We ran r²SCAN on a Ga atom (bonded to 4 O; 3.96 Å from the defect) at an O vacancy with one H 2.8 Å away (charge -1; as H on metal; the missing O was bonded to 3 Ga; the metals nearest to the vacant site are Ga at 1.5 Å, Ga at 1.6 Å, Ga at 2.3 Å, Ga at 2.9 Å and Ga at 3.1 Å) in amorphous gallium zinc oxide with an atomic Ga:Zn ratio of 5:1 (remark: not checked against measurements; a learned potential made the glass; metals trap two of the electrons; without the cell's charged background, about 0.2 eV higher per unit of positive charge; with the core hole its sign may differ) and found that its initial-state chemical shift of the Ga 1s binding energy from its mean in the defect-free film is -0.42 eV and its ΔEB(Ga 1s, initial state) with respect to the same site in the defect-free cell is -0.11 eV.
When a Ga atom (bonded to 5 O; 3.68 Å from the defect) at an O vacancy holding two H (charge 0; as two H on metals; the missing O was bonded to 3 Ga; nearest metals Ga at 1.8 Å, Ga at 1.9 Å, Ga at 2.0 Å, Ga at 2.8 Å and Ga at 3.2 Å) in a-Ga₂O₃ is calculated with r²SCAN (remark: not checked against measurements; a learned potential made the glass; with the core hole its sign may differ), the initial-state chemical shift of the Ga 1s binding energy from its mean in the defect-free film is 0.15 eV and the ΔEB(Ga 1s, initial state) with respect to the same site in the defect-free cell is -0.05 eV.
We ran r²SCAN on a Ga atom (bonded to 4 O; 3.14 Å from the defect) at an O vacancy holding one H (charge +1; as H on metal; the missing O was bonded to 2 In and 1 Ga; nearest metals Ga at 1.9 Å, In at 2.7 Å, Ga at 3.0 Å, Ga at 3.2 Å and In at 3.2 Å) in amorphous In-Ga oxide (In:Ga = 1:2) (remark: not checked against measurements; a learned potential made the glass; without the cell's charged background, about 0.2 eV higher per unit of positive charge; with the core hole its sign may differ) and found that its initial-state chemical shift of the Ga 1s binding energy from its mean in the defect-free film is 0.31 eV and its ΔEB(Ga 1s, initial state) with respect to the same site in the defect-free cell is -0.04 eV.
We ran r²SCAN on a Ga atom (bonded to 5 O; 3.04 Å from the defect) at interstitial H (charge +1; as a hydroxyl; nearest metals Ga at 2.4 Å, Ga at 2.5 Å, Ga at 2.6 Å, Ga at 3.0 Å and Ga at 3.4 Å) in amorphous indium gallium oxide with an atomic In:Ga ratio of 1:5 (remark: not checked against measurements; a learned potential made the glass; without the cell's charged background, about 0.2 eV higher per unit of positive charge; with the core hole its sign may differ) and found that its initial-state chemical shift of the Ga 1s binding energy from its mean in the defect-free film is -0.06 eV and its ΔEB(Ga 1s, initial state) with respect to the same site in the defect-free cell is 0.03 eV.
When a Ga atom (bonded to 4 O; 3.82 Å from the defect) at an O vacancy (charge 0; the missing O was bonded to 1 In, 1 Ga and 1 Zn; nearest metals Ga at 1.5 Å, In at 1.8 Å, Zn at 2.5 Å, Ga at 3.3 Å and Ga at 3.5 Å) in a-InGaZnO (In:Ga:Zn = 1:4:1) is calculated with r²SCAN (remark: not checked against measurements; a learned potential made the glass; with the core hole its sign may differ), the initial-state chemical shift of the Ga 1s binding energy from its mean in the defect-free film is -0.11 eV and the ΔEB(Ga 1s, initial state) with respect to the same site in the defect-free cell is -0.21 eV.
We ran r²SCAN on a Ga atom (bonded to 4 O; 3.07 Å from the defect) at an O vacancy holding two H (charge 0; as two H on metals; the missing O was bonded to 2 Ga and 1 Zn; nearest metals Ga at 1.8 Å, Zn at 2.0 Å, Zn at 3.0 Å, Zn at 3.1 Å and Ga at 3.2 Å) in amorphous gallium zinc oxide with an atomic Ga:Zn ratio of 1:1 (remark: not checked against measurements; a learned potential made the glass; includes a lasting rearrangement of the glass; with the core hole its sign may differ) and found that its initial-state chemical shift of the Ga 1s binding energy from its mean in the defect-free film is 0.11 eV and its ΔEB(Ga 1s, initial state) with respect to the same site in the defect-free cell is -0.12 eV.
We ran r²SCAN on a Ga atom (bonded to 4 O; 3.90 Å from the defect) at interstitial H (charge -1; as H on metal; nearest metals Ga at 1.7 Å, Zn at 1.8 Å, Ga at 2.7 Å, Ga at 3.1 Å and In at 3.2 Å) in a-InGaZnO (In:Ga:Zn = 2:3:1) (remark: not checked against measurements; a learned potential made the glass; usually not the lowest form at this charge; without the cell's charged background, about 0.2 eV higher per unit of positive charge; with the core hole its sign may differ) and found that its initial-state chemical shift of the Ga 1s binding energy from its mean in the defect-free film is 0.17 eV and its ΔEB(Ga 1s, initial state) with respect to the same site in the defect-free cell is -0.06 eV.
We ran r²SCAN on a Ga atom (bonded to 4 O; 2.44 Å from the defect) at interstitial H (charge -1; as H on metal; nearest metals Zn at 1.7 Å, Ga at 1.9 Å, Zn at 2.1 Å, Ga at 2.4 Å and Zn at 2.9 Å) in amorphous In-Ga-Zn oxide (In:Ga:Zn = 1:3:6) (remark: not checked against measurements; a learned potential made the glass; usually not the lowest form at this charge; without the cell's charged background, about 0.2 eV higher per unit of positive charge; with the core hole its sign may differ) and found that its initial-state chemical shift of the Ga 1s binding energy from its mean in the defect-free film is 0.07 eV and its ΔEB(Ga 1s, initial state) with respect to the same site in the defect-free cell is -0.01 eV.
When a Ga atom (bonded to 4 O; 3.34 Å from the defect) at interstitial H (charge -1; as H on metal; nearest metals In at 1.8 Å, In at 1.9 Å, In at 2.7 Å, In at 3.0 Å and Zn at 3.2 Å) in a-InGaZnO (In:Ga:Zn = 3:2:1) is calculated with r²SCAN (remark: not checked against measurements; a learned potential made the glass; usually not the lowest form at this charge; without the cell's charged background, about 0.2 eV higher per unit of positive charge; with the core hole its sign may differ), the initial-state chemical shift of the Ga 1s binding energy from its mean in the defect-free film is -0.11 eV and the ΔEB(Ga 1s, initial state) with respect to the same site in the defect-free cell is -0.14 eV.
When a Ga atom (bonded to 4 O; to 5 O without the defect; 2.50 Å from the defect) at an O vacancy (charge +2; the missing O was bonded to 2 Ga and 1 Zn; nearest metals Zn at 1.9 Å, Ga at 2.5 Å, Ga at 2.8 Å, Ga at 2.8 Å and Ga at 3.2 Å) in amorphous gallium zinc oxide with an atomic Ga:Zn ratio of 2:1 is calculated with r²SCAN (remark: not checked against measurements; a learned potential made the glass; without the cell's charged background, about 0.2 eV higher per unit of positive charge; with the core hole its sign may differ), the initial-state chemical shift of the Ga 1s binding energy from its mean in the defect-free film is 0.41 eV and the ΔEB(Ga 1s, initial state) with respect to the same site in the defect-free cell is 0.15 eV.
When a Ga atom (bonded to 5 O; 3.28 Å from the defect) at an O vacancy with one H 3.5 Å away (charge -1; as H on metal; the missing O was bonded to 3 In and 1 Zn; the metals nearest to the vacant site are Zn at 1.5 Å, Zn at 1.7 Å, Zn at 1.8 Å, Zn at 2.4 Å and Zn at 3.2 Å) in a-InGaZnO₄ is calculated with r²SCAN (remark: not checked against measurements; a learned potential made the glass; metals trap two of the electrons, and in HSE06 such forms are almost never as stable as charge +1; includes a lasting rearrangement of the glass; without the cell's charged background, about 0.2 eV higher per unit of positive charge; with the core hole its sign may differ), the initial-state chemical shift of the Ga 1s binding energy from its mean in the defect-free film is 0.00 eV and the ΔEB(Ga 1s, initial state) with respect to the same site in the defect-free cell is 0.09 eV.